HfAuIn in F-43m was studied in PBEsol, where its m_h* (harmonic average over directions) equals 0.537 m_e, its arithmetic mean of the Voigt and Reuss shear moduli equals 58.39 GPa, its VRH Young's modulus equals 152.0 GPa, its elastic tensor component C11 equals 187.8 GPa, its elastic tensor component C12 equals 97.44 GPa and its elastic tensor component C44 equals 69.32 GPa.
Within r2SCAN, ScInN2 in Pmm2, No. 25 (3 + 3 superlattice) is found to have a m_h* (harmonic average over directions) of 0.599 m_e, an arithmetic mean of the Voigt and Reuss shear moduli of 50.13 GPa, a VRH Young's modulus of 134.7 GPa, a Poisson's ratio (Hill) of 0.344, a speed of sound (longitudinal, polycrystalline) of 6.382 km/s and a transverse sound velocity v_t of the polycrystalline aggregate of 3.114 km/s.
Within N12, BaSrGaNbO6 in F-43m (1 + 1 superlattice) (remark: doubtful) is found to have a m_h* (harmonic average over directions) of 1.306 m_e.
NaYbSe2 in P63/mmc was studied in r²SCAN-L, where its m_h* (harmonic average over directions) equals 0.491 m_e.
Within mTASK, SrCdBiH in P4/nmm is found to have a m_h* (harmonic average over directions) of 0.366 m_e and a median optical transition energy E_med of 4.144 eV.
RbAlS2 in Ama2, No. 40 was studied in PBEsol (remark: doubtful), where its m_h* (harmonic average over directions) equals 2.225 m_e.
Within LAK, VSnO4 in P-42_1m, No. 113 (2 + 2 superlattice) (remark: doubtful) is found to have a m_h* (harmonic average over directions) of 4.875 m_e.
Within LDA, SnPbBiSbO4Cl2 in Amm2, No. 38 (1 + 1 superlattice) (remark: doubtful) is found to have a m_h* (harmonic average over directions) of 1.666 m_e.
Within LDA, Ge2InGaBi2Se2 in P3m1, No. 156 (1 + 1 superlattice) is found to have a m_h* (harmonic average over directions) of 0.256 m_e.
Ba2MoWO8 in I-4, No. 82 (1 + 1 superlattice) was studied in PBEsol (remark: doubtful), where its m_h* (harmonic average over directions) equals 3.030 m_e.
Y2SeSF2 in P2/c, No. 13 (2 + 2 superlattice) was studied in PBEsol (remark: doubtful), where its m_h* (harmonic average over directions) equals 0.961 m_e.
Within MS1, titanium orthosilicate (TiSiO4) in I4_1md, No. 109 is found to have a m_h* (harmonic average over directions) of 1.576 m_e.
BeHgSiGeAs4 in I-4, No. 82 (1 + 1 superlattice) was studied in PBEsol, where its m_h* (harmonic average over directions) equals 0.110 m_e.
Within PBEsol+U, Cu2InGaO4 in R-3m (2 + 2 superlattice) is found to have a m_h* (harmonic average over directions) of 2.511 m_e.
Within r2SCAN, Ga2AlInPAs3 in Pmm2, No. 25 (2 + 2 superlattice) is found to have a m_h* (harmonic average over directions) of 0.201 m_e.
Within r2SCAN, Tl2Ag2SeS in P4mm (1 + 1 superlattice) is found to have a m_h* (harmonic average over directions) of 0.639 m_e and a median optical transition energy E_med of 3.291 eV.
LuBiO4 in C2/c, No. 15 was studied in PBEsol, where its m_h* (harmonic average over directions) equals 2.497 m_e, its arithmetic mean of the Voigt and Reuss shear moduli equals 57.25 GPa, its VRH Young's modulus equals 151.6 GPa, its Poisson's ratio (Hill) equals 0.324, its speed of sound (longitudinal, polycrystalline) equals 4.731 km/s and its transverse sound velocity v_t of the polycrystalline aggregate equals 2.414 km/s.
Within LDA, Li2Nb2FeRuPb2 in P-4m2, No. 115 (1 + 1 superlattice) is found to have a m_h* (harmonic average over directions) of 0.995 m_e.
Within r2SCAN, KZrO3 in C2/m (remark: doubtful) is found to have a m_h* (harmonic average over directions) of 3.077 m_e.
Rh2BiSbS2 in P2_1, No. 4 (2 + 2 superlattice) was studied in r2SCAN, where its m_h* (harmonic average over directions) equals 0.382 m_e.
SiGeSe2S2 in P1 (1 + 1 superlattice) was studied in GLLB-SC (remark: doubtful), where its m_h* (harmonic average over directions) equals 0.645 m_e.
Within r2SCAN, yttrium indium oxide (YInO3) in P6_3/mmc, No. 194 (remark: doubtful) is found to have a m_h* (harmonic average over directions) of 1.926 m_e.
Within HSE06, Mg2Cd4S4TeSe in Cm, No. 8 is found to have a m_h* (harmonic average over directions) of 0.461 m_e.
Within LMBJ, Ac2H2ClFI2 in R3m, No. 160 (1 + 1 superlattice) is found to have a m_h* (harmonic average over directions) of 1.786 m_e.